LAK on r2SCAN geometries run on amorphous In-Ga-Zn-O (In:Ga:Zn = 4:2:3), In atom (neighbours O at 2.07, 2.10, 2.17, 2.22 and 2.24 Å; nearest metal In at 3.26 Å; 4.4 Å from the defect) at an O vacancy holding one H (charge 0; as H on metal; the missing O was bonded to 3 In; nearest metals In at 2.0 Å, In at 2.0 Å, In at 2.3 Å, Zn at 2.8 Å and Zn at 3.0 Å) (remark: a learned potential made the glass; it may ionize in a larger cell; this form is never the stable one in HSE06) finished: s-projected atomic spin population (PAW sphere) = 0.005 electrons, α minus β p-electron population in the atom's PAW sphere = 0.000 electrons, on-site d spin population (PAW sphere) = 0.000 electrons
r²SCAN run on low-density a-InGaZnO4 model with ρ = 5.53 g·cm⁻³, O atom (neighbours Ga at 1.86 Å (which has 4 O), In at 2.10 Å (4 O), In at 2.12 Å (5 O); 2.66 Å from the defect) at an O vacancy holding one H (charge 0; as H on metal; the missing O was bonded to 1 In, 1 Ga and 1 Zn; nearest metals Ga at 1.7 Å, Zn at 2.2 Å, In at 2.3 Å, Ga at 2.8 Å and Ga at 3.3 Å) (remark: a learned potential made the glass; it may ionize in a larger cell; this form is never the stable one in HSE06) finished: s-projected atomic spin population (PAW sphere) = 0.009 electrons, α minus β p-electron population in the atom's PAW sphere = 0.056 electrons
r²SCAN run on amorphous In-Ga-Zn-O (In:Ga:Zn = 1:4:1), In atom (neighbours O at 2.07, 2.09, 2.12, 2.27 and 2.28 Å; nearest metal Ga at 2.97 Å; 3.85 Å from the defect) at an O vacancy holding one H (charge 0; as H on metal; the missing O was bonded to 1 In and 2 Ga; nearest metals Ga at 1.7 Å, In at 2.2 Å, Ga at 2.9 Å, Ga at 3.2 Å and Ga at 3.6 Å) (remark: a learned potential made the glass; it may ionize in a larger cell; this form is never the stable one in HSE06) finished: s-projected atomic spin population (PAW sphere) = 0.004 electrons, α minus β p-electron population in the atom's PAW sphere = 0.000 electrons, on-site d spin population (PAW sphere) = 0.000 electrons
r²SCAN run on amorphous In-Ga-Zn-O (In:Ga:Zn = 1:3:6), Zn atom (neighbours O at 1.95, 1.97, 2.08 and 2.11 Å; nearest metal Zn at 2.77 Å; 2.52 Å from the defect) at an O vacancy holding one H (charge 0; as H on metal; the missing O was bonded to 1 Ga and 3 Zn; nearest metals Zn at 1.5 Å, Ga at 2.0 Å, Zn at 2.5 Å, Ga at 3.1 Å and Zn at 3.1 Å) (remark: a learned potential made the glass; this form is never the stable one in HSE06) finished: s-projected atomic spin population (PAW sphere) = 0.002 electrons, α minus β p-electron population in the atom's PAW sphere = 0.004 electrons, on-site d spin population (PAW sphere) = 0.004 electrons
LAK on r2SCAN geometries run on amorphous In-Ga-Zn-O (In:Ga:Zn = 2:3:1), Zn atom (neighbours O at 1.96, 1.99, 2.04 and 2.07 Å; nearest metal Ga at 2.62 Å; 3.15 Å from the defect) at an O vacancy holding one H (charge 0; as H on metal; the missing O was bonded to 3 In; nearest metals In at 2.0 Å, In at 2.1 Å, Ga at 2.4 Å, In at 2.6 Å and Ga at 3.1 Å) (remark: a learned potential made the glass; it may ionize in a larger cell; this form is never the stable one in HSE06) finished: s-projected atomic spin population (PAW sphere) = 0.011 electrons, α minus β p-electron population in the atom's PAW sphere = 0.022 electrons, on-site d spin population (PAW sphere) = 0.029 electrons
r²SCAN run on amorphous In-Ga-Zn-O (In:Ga:Zn = 1:1:4), H atom (neighbours Zn at 1.73 Å (which has 3 O), In at 1.94 Å (5 O); nearest O at 2.70 and 2.75 Å) at an O vacancy holding one H (charge 0; as H on metal; the missing O was bonded to 1 In and 2 Zn; nearest metals Zn at 1.6 Å, In at 2.1 Å, In at 2.5 Å, Ga at 3.0 Å and Zn at 3.0 Å) (remark: a learned potential made the glass; this form is never the stable one in HSE06) finished: s-projected atomic spin population (PAW sphere) = 0.029 electrons
HSE06 on r2SCAN geometries run on non-crystalline Ga-Zn oxide of metal composition Ga:Zn = 1:1, Ga atom (neighbours O at 1.84, 1.85 and 1.89 Å; nearest metal Zn at 2.94 Å; 1.62 Å from the defect) with the most spin in its sphere at an O vacancy with one H 3.2 Å away (charge 0; as H on metal; the missing O was bonded to 2 Ga and 1 Zn; the metals nearest to the vacant site are Ga at 1.6 Å, Zn at 1.7 Å, Zn at 2.6 Å, Ga at 3.1 Å and Ga at 3.2 Å) (remark: a learned potential made the glass; this form is never the stable one in HSE06) finished: s-projected atomic spin population (PAW sphere) = 0.106 electrons, α minus β p-electron population in the atom's PAW sphere = 0.123 electrons, on-site d spin population (PAW sphere) = 0.008 electrons
LAK on r2SCAN geometries run on amorphous In-Ga-Zn-O (In:Ga:Zn = 3:1:2), H atom (neighbours In at 1.89 Å (which has 4 O), In at 1.91 Å (5 O); nearest O at 2.33 and 2.35 Å) at an O vacancy with one H 3.6 Å away (charge 0; as H on metal; the missing O was bonded to 3 In and 1 Ga; the metals nearest to the vacant site are Zn at 1.7 Å, Ga at 1.8 Å, In at 2.5 Å, Zn at 2.9 Å and Zn at 3.5 Å) (remark: a learned potential made the glass; this form is never the stable one in HSE06) finished: s-projected atomic spin population (PAW sphere) = 0.006 electrons
LAK on r2SCAN geometries run on non-crystalline In-Ga oxide of metal composition In:Ga = 1:1, In atom (neighbours O at 2.04, 2.13, 2.13, 2.16 and 2.24 Å; H at 2.14 Å; nearest metal In at 3.05 Å; 2.14 Å from the defect) at an O vacancy holding one H (charge 0; as H on metal; the missing O was bonded to 3 In and 1 Ga; nearest metals Ga at 1.7 Å, In at 2.2 Å, In at 2.7 Å, In at 2.8 Å and Ga at 3.5 Å) (remark: a learned potential made the glass; this form is never the stable one in HSE06) finished: s-projected atomic spin population (PAW sphere) = 0.003 electrons, α minus β p-electron population in the atom's PAW sphere = 0.005 electrons, on-site d spin population (PAW sphere) = 0.003 electrons
LAK on r2SCAN geometries run on non-crystalline Ga-Zn oxide of metal composition Ga:Zn = 2:1, Ga atom (neighbours O at 1.82, 1.82, 1.84 and 1.97 Å; nearest metal Zn at 3.06 Å; 5.07 Å from the defect) at an O vacancy holding one H (charge 0; as H on metal; the missing O was bonded to 2 Ga and 1 Zn; nearest metals Ga at 1.8 Å, Zn at 2.0 Å, Ga at 2.4 Å, Ga at 2.6 Å and Zn at 3.2 Å) (remark: a learned potential made the glass; it may ionize in a larger cell; this form is never the stable one in HSE06) finished: s-projected atomic spin population (PAW sphere) = 0.006 electrons, α minus β p-electron population in the atom's PAW sphere = 0.003 electrons, on-site d spin population (PAW sphere) = 0.001 electrons
LAK on r2SCAN geometries run on non-crystalline Ga-Zn oxide of metal composition Ga:Zn = 1:5, Zn atom (neighbours O at 1.89, 1.94 and 1.98 Å; nearest metal Zn at 2.65 Å; 1.91 Å from the defect) at an O vacancy holding one H (charge 0; as H on metal; the missing O was bonded to 4 Zn; nearest metals Zn at 1.9 Å, Zn at 2.0 Å, Zn at 2.1 Å, Zn at 2.4 Å and Zn at 3.6 Å) (remark: a learned potential made the glass; this form is never the stable one in HSE06) finished: s-projected atomic spin population (PAW sphere) = 0.038 electrons, α minus β p-electron population in the atom's PAW sphere = 0.050 electrons, on-site d spin population (PAW sphere) = 0.013 electrons
HSE06 on r2SCAN geometries run on amorphous In-Ga-Zn-O (In:Ga:Zn = 5:1:6), In atom (neighbours O at 2.04, 2.05, 2.06 and 2.07 Å; nearest metal Zn at 3.10 Å; 4.34 Å from the defect) at an O vacancy with one H 2.7 Å away (charge 0; as H on metal; the missing O was bonded to 1 In and 3 Zn; the metals nearest to the vacant site are Zn at 1.9 Å, Zn at 2.0 Å, In at 2.2 Å, Zn at 2.2 Å and Zn at 3.1 Å) (remark: a learned potential made the glass; it may ionize in a larger cell; this form is never the stable one in HSE06) finished: s-projected atomic spin population (PAW sphere) = 0.009 electrons, α minus β p-electron population in the atom's PAW sphere = 0.003 electrons, on-site d spin population (PAW sphere) = 0.000 electrons
LAK on r2SCAN geometries run on amorphous Ga-Zn oxide (Ga:Zn = 5:1), O atom (neighbours Ga at 1.84 Å (which has 4 O), Ga at 1.85 Å (4 O), Ga at 1.92 Å (5 O); 2.44 Å from the defect) at interstitial H (charge 0; as unbonded H; nearest metals Zn at 2.4 Å, Ga at 2.6 Å, Ga at 2.7 Å, Ga at 2.7 Å and Ga at 2.8 Å) (remark: a learned potential made the glass; this form is never the stable one in HSE06) finished: s-projected atomic spin population (PAW sphere) = 0.004 electrons, α minus β p-electron population in the atom's PAW sphere = 0.032 electrons
r²SCAN run on amorphous In-Ga-Zn-O (In:Ga:Zn = 2:1:2), O atom (neighbours Ga at 1.96 Å (which has 3 O), Ga at 2.06 Å (5 O), In at 2.16 Å (5 O), Zn at 2.16 Å (5 O); 4.1 Å from the defect) at an O vacancy holding one H (charge 0; as H on metal; the missing O was bonded to 2 Ga and 1 Zn; nearest metals Ga at 1.7 Å, Zn at 1.9 Å, Ga at 2.3 Å, Zn at 3.0 Å and In at 3.4 Å) (remark: a learned potential made the glass; it may ionize in a larger cell; this form is never the stable one in HSE06) finished: s-projected atomic spin population (PAW sphere) = 0.008 electrons, α minus β p-electron population in the atom's PAW sphere = 0.043 electrons
LAK on r2SCAN geometries run on amorphous In-Zn oxide (In:Zn = 1:5), Zn atom (neighbours O at 1.86, 1.94 and 1.98 Å; nearest metal Zn at 2.62 Å; 2.21 Å from the defect) at an O vacancy with one H 2.7 Å away (charge 0; as H on metal; the missing O was bonded to 1 In and 2 Zn; the metals nearest to the vacant site are In at 1.7 Å, Zn at 2.2 Å, Zn at 2.5 Å, Zn at 2.6 Å and Zn at 3.1 Å) (remark: a learned potential made the glass; this form is never the stable one in HSE06) finished: s-projected atomic spin population (PAW sphere) = 0.001 electrons, α minus β p-electron population in the atom's PAW sphere = 0.020 electrons, on-site d spin population (PAW sphere) = 0.019 electrons
LAK on r2SCAN geometries run on amorphous In-Ga-Zn oxide (In:Ga:Zn = 2:1:3), O atom (neighbours Zn at 2.06 Å (which has 4 O), In at 2.20 Å (5 O), In at 2.24 Å (5 O), In at 2.53 Å (6 O), In at 2.54 Å (6 O); 2.89 Å from the defect) at an O vacancy with one H 2.1 Å away (charge 0; as H on metal; the missing O was bonded to 2 In, 1 Ga and 1 Zn; the metals nearest to the vacant site are In at 1.7 Å, In at 1.8 Å, Ga at 2.5 Å, Zn at 2.6 Å and Zn at 3.2 Å) (remark: a learned potential made the glass; this form is never the stable one in HSE06) finished: s-projected atomic spin population (PAW sphere) = 0.004 electrons, α minus β p-electron population in the atom's PAW sphere = 0.053 electrons
HSE06 on r2SCAN geometries run on amorphous In-Ga-Zn-O (In:Ga:Zn = 10:1:1), In atom (neighbours O at 2.00, 2.08, 2.09, 2.15 and 2.59 Å; nearest metal Zn at 3.06 Å; 3.72 Å from the defect) at an O vacancy (charge +1; the missing O was bonded to 3 In; nearest metals In at 2.2 Å, In at 2.3 Å, In at 2.8 Å, Zn at 3.6 Å and In at 3.7 Å) (remark: a learned potential made the glass; it may ionize in a larger cell; this form is never the stable one in HSE06) finished: s-projected atomic spin population (PAW sphere) = 0.003 electrons, α minus β p-electron population in the atom's PAW sphere = -0.001 electrons, on-site d spin population (PAW sphere) = 0.000 electrons
LAK on r2SCAN geometries run on amorphous In-Ga oxide (In:Ga = 3:1), In atom (neighbours O at 2.09, 2.16, 2.20, 2.27, 2.27 and 2.27 Å; nearest metal Ga at 3.25 Å; 5.6 Å from the defect) at an O vacancy holding one H (charge 0; as H on metal; the missing O was bonded to 2 In and 1 Ga; nearest metals In at 2.0 Å, Ga at 2.2 Å, Ga at 2.9 Å, In at 3.3 Å and In at 3.6 Å) (remark: a learned potential made the glass; it may ionize in a larger cell; this form is never the stable one in HSE06) finished: s-projected atomic spin population (PAW sphere) = 0.005 electrons, α minus β p-electron population in the atom's PAW sphere = 0.001 electrons, on-site d spin population (PAW sphere) = 0.000 electrons